r2SCAN ΔSCF gives a Te atom occupying an As lattice site paired with a missing Ga atom in CuAu-I ordered InGaAs2 [P-4m2] (In and Ga in alternate (001) planes (the real alloy is mostly random), charge -2, atom: Te with 1 Ga at 2.65 Å and 2 In at 2.80 Å, part of the defect) (remark: such values missed their lab check, which had only other elements; one k-point can split like atoms by about 0.3 eV) a Te 3d core-level shift with respect to Te_As in the +1 charge state of -1.06 eV, an initial-state Te 3d binding-energy shift with respect to the Te_As defect with charge +1 of -1.08 eV and a final-state contribution to the Te 3d core-level shift relative to Te on the As site in charge state +1 of 0.02 eV.
PBEsol predicts that Cl substituting for Si at the coincidence interface of tetragonal MoSi2(110) with N-terminated WC-type TaN(0001) (one solute atom per 0.71 nm², matched at 4:9 surface cells, rotated by 0.1°, TaN strained by 2.8% and 2.5%) (remark: not checked against measurements; an idealized interface, with no sites tried inside the TaN) has a segregation energy at the most stable site, relative to a substitutional site in bulk MoSi2 (negative = favorable segregation) of -2.47 eV.
PBE0-D3(BJ)/SMD//B3LYP-D4 gives the aqueous cleavage of the Si-O bond of Si(C(CH3)3)(OH)2-OSiH3 (a cluster model of a low-k film or a silane's monolayer) by water (helped by H3PO4) (3 additional explicit H₂O, etchant at 1 mol L⁻¹, associative reaction path) (remark: this method missed its lab check; in ωB97M-V/SMD it lies below a neighboring minimum, so is no barrier from that side) a relative Gibbs free energy of TS1 (Si-O bond forming and 2 H transfers, 25 °C, separated reactants set to zero) of 108.7 kJ mol⁻¹.
ωB97M-V/SMD//B3LYP-D4 gives aqueous-phase F⁻-induced B–O cleavage of the borosilicate glass model B(OH)2–OSi(OH)3 (4 additional explicit H₂O, etchant at 1 mol L⁻¹, associative reaction path) (remark: this method missed its lab check; the change with temperature is unreliable) a Gibbs free energy barrier at 80 °C (largest rise from the reactants or any preceding minimum) of 63.8 kJ mol⁻¹ and a lg(k/s⁻¹) per bond from Eyring theory at 80 °C and c(etchant) = 1 mol/L of 3.4.
DD-PBE0 on HSE06 geometries predicts that Cr on Si's site in zinc-blende SiGe [F-43m] (an ordered alloy, charge 0, spin 1, about Td symmetry, nucleus: Si with 4 Ge at 2.40 Å, 5.53 Å from the atom with the most spin, mean of 6 alike) (remark: may be spin-contaminated; the isotropic part lacks core polarization) has a Si-29 contact hyperfine constant of -0.27 MHz and a ²⁹Si dipolar hyperfine coupling T (A∥ = a_iso + 2T) of -0.15 MHz.
PBE0-D3(BJ)/SMD//B3LYP-D4 gives hydrolytic cleavage of the indium–arsenic bond of the InAs model compound In(OH)2(H2O)-AsH2 by H3O⁺ in aqueous acid (reactants plus 2 explicit H2O, etchant conc. 1 M, hydrolysis route) (remark: this method missed its lab check; the change with temperature is unreliable; the metal has fewer neighbors than in many solids, so may react far more easily than its film; the metal may hold too few waters; ωB97M-V's barriers on metals are below measured ones) a lg(k/s⁻¹) per bond from Eyring theory at 80 °C and c(etchant) = 1 mol/L of -0.1 and a lg(k/s⁻¹) per bond from Eyring theory at 160 °C and c(etchant) = 1 mol/L of 2.2.
r²SCAN predicts that vacancy-mediated In diffusion in molybdenum mononitride [Pnma] (on the Mo site, paired with a V_Mo, axes b < c < a, rich limits from the pure elements or spontaneous vacancy formation, competing phases ignored) (remark: this method missed its lab check; the perfect host can distort, which makes this less sure; a structure wasn't relaxed in its final electronic state; diffusion in real samples may be far faster) has an activation energy for diffusion including vacancy formation in the molybdenum-rich limit of 3.29 eV and an activation energy for diffusion including vacancy formation in the nitrogen-rich limit of 2.27 eV.
ωB97M-V//ωB97X-D3(BJ) gives the gas-phase dissociative ionization e⁻ + SeCl(OSiMe3) → SeCl⁺ + OSiMe3 + 2 e⁻ (remark: not checked against measurements) a minimum energy thermochemically required for the reaction at 0 K of 12.14 eV.
dielectric-dependent range-separated hybrid r2SCAN predicts that C_S in the top S plane paired with the nearest-site C_S in the bottom plane of free-standing ML 2H-WS2 (remark: such values missed their lab check) has an E(+/0) - E_VBM of 0.19 eV, an E_CBM - E(+/0) of 2.74 eV, a defect level ε(+1/0) with respect to the vacuum level of -6.24 eV, an E(0/−) - E_VBM of 1.36 eV, an E_CBM - E(0/−) of 1.57 eV and a defect level ε(0/-1) with respect to the vacuum level of -5.08 eV.
LAK on r2SCAN geometries gives an O atom (bonded to 2 In and 1 Ga; 2.10 Å from the defect) at interstitial H (charge -1; as a hydroxyl; nearest metals Zn at 2.4 Å, In at 2.7 Å, In at 3.1 Å, Ga at 3.1 Å and Ga at 3.2 Å) in amorphous In-Ga-Zn oxide (In:Ga:Zn = 4:1:1) (remark: such values missed their lab check; a learned potential made the glass; it may ionize in a larger cell; metals trap two of the electrons, and in HSE06 such forms are almost never as stable as charge +1; includes a lasting rearrangement of the glass) a C_Q(¹⁷O) of 3.27 MHz.
B2GP-PLYP-D3(BJ)//ωB97X-D3(BJ) gives the gas-phase dissociative ionization e⁻ + Ru(NMe2)2 → Ru(NMe2) + NMe2⁺ (rearranged) + 2 e⁻ (remark: not checked against measurements) a minimum energy thermochemically required for the reaction at 0 K of 8.76 eV.
rev-vdW-DF2 gives the band of the antisymmetric stretch of H bonded to Si and Sn (one mode per cell) at the reacting site after the step SnH4(g) → SnH3* + H* (at neighbouring atoms of two dimers in one row (bare Si and bare Ge)) on clean Si(001)-(2×1) surface (computational cell 2.4 nm² in area) (remark: not checked against measurements; the product may have lower forms) an integrated IR absorption intensity per cell, polarised along the surface normal of 76 km/mol.
RPBE//r2SCAN+rVV10 predicts that the reaction AlCH3(g) → AlCH3* (adsorption of a growth species) on H-covered AlN(0001) (H on three top atoms in four, 1.00 nm² cell) (remark: not checked against measurements) has an adsorption energy E_ad (more negative means stronger binding) of -2.61 eV.
rev-vdW-DF2 predicts that an ordered monolayer of the sulfonic acid C4H10O3S (R-SO3H → RSO3* + ½ H2, R = butyl) on pristine (111) facet of Pt (remark: not checked against measurements; a small difference, which magnifies errors; at one density or more, includes a rearrangement of the surface) has a differential reaction energy per molecule from 3.75 to 4.28 molecules/nm² (negative = favorable) of -1.2 eV and a differential reaction energy per molecule from 4.28 to 5.00 molecules/nm² (negative = favorable) of 0.0 eV.
LAK on r2SCAN geometries gives an O atom (bonded to 3 In and 1 Ga at 1.93 to 2.33 Å) in amorphous In-Ga oxide (In:Ga = 1:2) (defect-free, quenched sample 8) (remark: such values missed their lab check; a learned potential made the glass) a C_Q(¹⁷O) of 2.31 MHz.
PBE0-D3(BJ) on r2SCAN+rVV10 geometries gives the reaction Ge-O + HBr → Ge-Br + H-O of one molecule with one Ge-O bond in glassy GeO2 (for one representative 1.76 Å Ge–O bond, attacked Ge coordinated by 4 O, leaving O by 2 Ge, Ge–O–Ge angle 116°) (remark: barely checked against measurements; a learned potential made the glass; probably about 0.2 eV too low, to judge by coupled cluster on molecules; the highest of 2 saddles; the attacked bond doesn't fully break) an energy of the activated complex relative to the free gas and the bare glass of 0.63 eV and an activation energy relative to the molecule's lowest-energy state next to the bond of 0.64 eV.
rev-vdW-DF2 predicts that the reaction CH2CCCCH* → CH2CCC* + CH* on Co/Si-terminated CoSi2(110) (remark: this method missed its lab check; the surface itself rearranges) has an energy barrier for the surface reaction from the adsorbed initial state of 1.30 eV.
r2SCAN+rVV10 gives rock salt-type ZnO:Mn (33.3% of cations) (0 GPa, Zn32Mn16O48 quasirandom supercell, single configuration) (remark: not checked against measurements) a cell length a of 4.313 Å.
HSE06 on r2SCAN geometries predicts that an O atom (bonded to 2 In and 2 Zn; 2.83 Å from the defect) at an O vacancy holding one H (charge -1; as H on metal; the missing O was bonded to 4 Zn; nearest metals Zn at 1.6 Å, Zn at 1.6 Å, Zn at 1.8 Å, Zn at 2.1 Å and Zn at 3.3 Å) in amorphous InZnO_x (In/Zn = 1/2) (remark: such values missed their lab check; a learned potential made the glass; it may ionize in a larger cell; metals trap two of the electrons, and in HSE06 such forms are almost never as stable as charge +1) has a C_Q(¹⁷O) of 2.66 MHz.
r²SCAN predicts that a Ga atom (bonded to 5 O; 3.55 Å from the defect) at interstitial H (charge -1; as H on metal; nearest metals Zn at 1.6 Å, Zn at 1.8 Å, Zn at 2.6 Å, Ga at 2.9 Å and Ga at 3.4 Å) in amorphous In-Ga-Zn oxide (In:Ga:Zn = 1:3:6) (remark: such values missed their lab check; a learned potential made the glass; usually not the lowest form at this charge; includes a lasting rearrangement of the glass; the sign means little, as η is near 1) has a ⁷¹Ga quadrupole coupling constant (C_Q) of 11.2 MHz and a quadrupolar asymmetry of 0.93.
PBEsol on HSE06 geometries gives Al on Hf's site next to Nb on Hf's site in monoclinic HfO2 [P21/c] (charge +1, spin 1/2, about C1 symmetry, nucleus: Al with 6 O at 1.84 to 2.09 Å, part of the defect, 2.07 Å from the atom with the most spin) (remark: a lower, rearranged state exists; the sign means little, as η is near 1) a quadrupole coupling constant C_Q(²⁷Al) of -5.28 MHz.
LDA on r2SCAN+rVV10 geometries predicts that a free-standing (0001) film of 7 cation layers cut from wurtzite (P63mc) ZnO (2×2 cell, with 2 × (OH⁻ added on the positive face and H⁺ added on the negative face), doped with 1 Ca for Zn per 36 Å² cell, dopants in the outermost cation layer at the polarization's positive face) (remark: not checked against measurements; sensitive to the arrangement of H) has a ΔE_vac(doped) − ΔE_vac(undoped) with ΔE_vac taken as positive minus negative polar face of 0.40 eV.
PBE0-D3(BJ) on r2SCAN+rVV10 geometries gives the reaction P-O + H2S → P-SH + H-O of one molecule with one P-O bond in amorphous Si28B6P4O75 (BPSG, 3 B : 2 P : 14 Si) (single site picked for low TS energy, d(P–O) = 1.58 Å, attacked P coordination 4 O, leaving O coordination 1 P + 1 Si, ∠P–O–Si = 131°) (remark: the glass is a bond-switching model) a theoretical Γ-point band gap of the cell before the molecule is introduced of 7.73 eV, a theoretical E_g (supercell, Γ, pre-reaction complex) of 6.48 eV and a theoretical cell bandgap at the Γ point after the reaction of 7.21 eV.
r²SCAN gives an O atom (bonded to 3 Ga; 2.95 Å from the defect) at an O vacancy holding one H (charge -1; as H on metal; the missing O was bonded to 2 Ga and 1 Zn; nearest metals Ga at 1.8 Å, Ga at 1.9 Å, Ga at 3.1 Å, Ga at 3.1 Å and Zn at 3.3 Å) in amorphous GaZnO_x (Ga/Zn = 2/1) (remark: not checked against measurements; a learned potential made the glass; metals trap two of the electrons; without the cell's charged background, about 0.2 eV higher per unit of positive charge; with the core hole its sign may differ) a ΔE_B(O 1s, initial state) with respect to the pristine-film O average of 0.48 eV and a change in the atom's initial-state O 1s binding energy on introducing the defect of 0.07 eV.